At the DFT-PBEsol level, Hf2Ge (space group I4/mcm) shows an electronic density of states near the Fermi level (within about 0.4 eV) of 0.439 states/eV per atom.
At the optB86b-vdW level, a neutral H interstitial in TaMo3S8 (space group P-6m2) (supercell size: 36 atoms) shows an electronic density of states near the Fermi level (within about 0.4 eV) of 0.295 states/eV per atom.
At the DFT-PBEsol level, a substitutional Au impurity at the Ni site in α-NiS (space group P63/mmc) (with 16.7% gold) shows an electronic density of states near the Fermi level (within about 0.4 eV) of 0.689 states/eV per atom.
According to DFT-PBEsol, Zn substituting for Ge (next to 1 Ge, 4 Si and 5 W) in W3MoGe3Si5 (space group Cm) (16.7% Zn) has an electronic density of states near the Fermi level (within about 0.4 eV) of 0.266 states/eV per atom.